DFT results

Crystal	Space group	System	expt.	Functional	Result
orthorhombic ordered Si0.5Ge0.5	Amm2, No. 38	+2.4% biaxial strain in the (100) plane	-	DFT-LDA	minimum optical phonon frequency ω_min at the Γ point (imaginary modes negative) 81.64 cm⁻¹
B1 magnesium monoxide	-	-1.5% biaxial strain in the (111) plane	unstrained MgO (Fm-3m): refractive index 1.7366 (at 589 nm, isotropic); unstrained MgO (rocksalt, Fm-3m): electronic permittivity 2.94	DFT (PBEsol)	minimum optical phonon frequency ω_min at the Γ point (imaginary modes negative) 415.1 cm⁻¹; direction-averaged optical dielectric constant 3.135; polarization-averaged long-wavelength refractive index 1.771; ne − no 0.009
tetragonal ordered Ga0.8Al0.2Sb	I-4m2, No. 119	-	-	DFT (PBE)	minimum optical phonon frequency ω_min at the Γ point (imaginary modes negative) 43.50 cm⁻¹
tetragonal LaAlPb	I41md, No. 109	-	-	PET-MAD-S 1.6 (machine-learned potential)	minimum optical phonon frequency ω_min at the Γ point (imaginary modes negative) -75.75 cm⁻¹
monoclinic ordered Ge0.75Si0.25	C2/m, No. 12	-	-	PET-OMat-S (machine-learned potential)	minimum optical phonon frequency ω_min at the Γ point (imaginary modes negative) 86.33 cm⁻¹
Li6Pb5Al	P3m1	-	-	PET-MAD-S 1.6 (machine-learned potential)	minimum optical phonon frequency ω_min at the Γ point (imaginary modes negative) 12.72 cm⁻¹
trigonal Li2CaMgP2O8	P-3, No. 147	-	-	DFT (PBE)	minimum optical phonon frequency ω_min at the Γ point (imaginary modes negative) -54.58 cm⁻¹
tetragonal Na3Cl2Br	I4/mmm, No. 139	+2% biaxial strain in the (110) plane	-	PW91	minimum optical phonon frequency ω_min at the Γ point (imaginary modes negative) 59.75 cm⁻¹
tetragonal NaCuTe	P4/nmm, No. 129	-	-	DFT (PBE)	minimum optical phonon frequency ω_min at the Γ point (imaginary modes negative) -32.27 cm⁻¹
trigonal divanadium nitride (V2N)	P-3m1, No. 164	-	-	PET-OMat-S (machine-learned potential)	minimum optical phonon frequency ω_min at the Γ point (imaginary modes negative) 198.7 cm⁻¹
monoclinic HfPtSe4	P2/m, No. 10	-	-	vdW-DF2	minimum optical phonon frequency ω_min at the Γ point (imaginary modes negative) -56.26 cm⁻¹
PbHgTe2	P4/mmm	-	-	MACE-MPA-0 (machine-learned potential)	minimum optical phonon frequency ω_min at the Γ point (imaginary modes negative) 14.61 cm⁻¹
rhombohedral Zn2BiBr	R3m, No. 160	-	-	PBE+D3(BJ)	minimum optical phonon frequency ω_min at the Γ point (imaginary modes negative) 10.82 cm⁻¹
cubic LiPdGa2	Fm-3m, No. 225	-	-	r2SCAN meta-GGA	minimum optical phonon frequency ω_min at the Γ point (imaginary modes negative) 143.2 cm⁻¹
tetragonal WCrO6	P4/mmm, No. 123	-	-	PET-MAD-S 1.6 (machine-learned potential)	minimum optical phonon frequency ω_min at the Γ point (imaginary modes negative) -599.0 cm⁻¹
orthorhombic ScPb2TaO6	Pmm2, No. 25	+0.5% biaxial strain in the (001) plane	unstrained ScPb2TaO6 (perovskite): refractive index 2.471 (single crystal, at 633 nm, prism critical angle)	DFT (PBEsol)	minimum optical phonon frequency ω_min at the Γ point (imaginary modes negative) -91.05 cm⁻¹; direction-averaged optical dielectric constant 6.452; polarization-averaged long-wavelength refractive index 2.540